{"formula": "alpha-cristobalite SiO2 (101) surface, single silanol coverage 4.9 /nm²", "case": "reaction O-WF5* + H2 → O-WHF4* + HF (co-reactant's ligand exchange; following O-H* + WF6 → O-WF5* + HF; the grafted W is bonded to one O of the surface), periodic surface cell, 1.63 nm²", "xc": "rev-vdW-DF2//r2SCAN+rVV10", "remark": "r2SCAN+rVV10 missed its lab check on barriers", "E_a from the adsorbed state [eV]": 1.71, "apparent barrier referenced to separated reactants [eV]": 1.64, "reverse reaction barrier relative to the adsorbed product state [eV]": 0.56, "overall activation energy, largest rise from any state to a later one, with desorption included [eV]": 1.71}